DFT results

[DFT-r2SCAN] platinum nickel germanide PtNi3Ge4 [#6], +1% biaxial strain in (100), no Poisson relaxation: average DOS within approximately ±0.2 eV of the Fermi level = 0.348 states/eV per atom
[DFT-PBE] C40 tantalum disilicide: average DOS within approximately ±0.2 eV of the Fermi level = 0.354 states/eV per atom
[DFT-PBEsol] cubic perovskite strontium molybdate(IV): average DOS within approximately ±0.2 eV of the Fermi level = 0.347 states/eV per atom
[DFT-PBE] zirconium titanium vanadium silicide ZrTiVSi3 [#38]: average DOS within approximately ±0.2 eV of the Fermi level = 0.471 states/eV per atom
[DFT-PBEsol] cobalt platinum palladium silicide Co2PtPdSi2 [#115], uniaxial strain ∥ [001]: +4.5%: average DOS within approximately ±0.2 eV of the Fermi level = 0.533 states/eV per atom, strain energy per atom = 21.93 meV atom⁻¹, tension-positive uniaxial stress = 11.04 GPa
[rSCAN] B1 lanthanum monosulfide: average DOS within approximately ±0.2 eV of the Fermi level = 0.464 states/eV per atom, average band velocity magnitude at E_F = 8.628 10⁵ m/s
[DFT-PBEsol] tantalum titanium carbide TaTiC2 [#166]: average DOS within approximately ±0.2 eV of the Fermi level = 0.302 states/eV per atom, average band velocity magnitude at E_F = 6.637 10⁵ m/s
[LDA (VWN)] AgCu2Sn [R-3m], at 4.5 GPa: average DOS within approximately ±0.2 eV of the Fermi level = 0.226 states/eV per atom
[rSCAN] WMoP2Br2 [#187]: average DOS within approximately ±0.2 eV of the Fermi level = 1.025 states/eV per atom
[DFT-PBE] CdPbAs2 [P-4m2], at 2 GPa (remark: doubtful): average DOS within approximately ±0.2 eV of the Fermi level = 0.148 states/eV per atom
[r2SCAN+rVV10] tantalum zirconium telluride TaZrTe4 [#10]: average DOS within approximately ±0.2 eV of the Fermi level = 0.498 states/eV per atom
[AM05] MoFeGa intermetallic [#107], uniaxial strain ∥ [001]: +2.4% (remark: doubtful): average DOS within approximately ±0.2 eV of the Fermi level = 0.707 states/eV per atom, average band velocity magnitude at E_F = 3.101 10⁵ m/s, strain energy per atom = 2.234 meV atom⁻¹, tension-positive uniaxial stress = 2.748 GPa
[DFT-PBEsol] tantalum tungsten molybdenum carbide Ta2WMoC4 [#38]: average DOS within approximately ±0.2 eV of the Fermi level = 0.617 states/eV per atom, Voigt–Reuss–Hill shear modulus = 200.1 GPa, Hill-averaged Young's modulus = 502.8 GPa, Poisson's ratio (Hill) = 0.257, polycrystalline longitudinal sound velocity = 6.774 km/s, transverse sound velocity v_t of the polycrystalline aggregate = 3.876 km/s
[DFT-PBE] RbAu5 intermetallic [#191]: average DOS within approximately ±0.2 eV of the Fermi level = 0.229 states/eV per atom
[DFT-PBEsol] La2CoP2Se [#187]: average DOS within approximately ±0.2 eV of the Fermi level = 0.971 states/eV per atom, spin polarisation of the electronic states near the Fermi level = -94.14 %, maximum local spin moment = 2.145 μ_B
[DFT-PBEsol] WCoCu intermetallic [#151]: average DOS within approximately ±0.2 eV of the Fermi level = 0.966 states/eV per atom
[LAK] tantalum vanadium nitride Ta2VN3 [#174], (0001)-plane biaxial strain: -0.75% (remark: doubtful): average DOS within approximately ±0.2 eV of the Fermi level = 0.159 states/eV per atom
[LAK] ruthenium nickel silicide Ru2NiSi6 [#139]: average DOS within approximately ±0.2 eV of the Fermi level = 0.450 states/eV per atom
[r2SCAN+rVV10] Si4C3Ge [#156]: average DOS within approximately ±0.2 eV of the Fermi level = 0.192 states/eV per atom
[WC] Co4Pd3Ni [Amm2]: average DOS within approximately ±0.2 eV of the Fermi level = 1.014 states/eV per atom, spin polarisation of the electronic states near the Fermi level = -71.96 %, maximum local spin moment = 1.824 μ_B
[LAK] hafnium tantalum niobium carbide HfTa2NbC4 [#160], in the HfTa2VC4 lattice: average DOS within approximately ±0.2 eV of the Fermi level = 0.259 states/eV per atom
[DFT-PBE] platinum silicide (PtSi) [#198], in the CoSi lattice (remark: doubtful): average DOS within approximately ±0.2 eV of the Fermi level = 0.233 states/eV per atom
[DFT-r2SCAN] HfTa4C5 [Immm], -1% uniaxial strain along [001]: average DOS within approximately ±0.2 eV of the Fermi level = 0.247 states/eV per atom, strain energy per atom = 1.900 meV atom⁻¹, tension-positive uniaxial stress = -5.372 GPa
[DFT-PBEsol] zirconium platinum nickel silicide ZrPtNi2Si4 [#6], +4.5% shear deformation between [010] and [001]: average DOS within approximately ±0.2 eV of the Fermi level = 0.392 states/eV per atom, strain energy per atom = 5.624 meV atom⁻¹, shearing stress (τ) = 2.741 GPa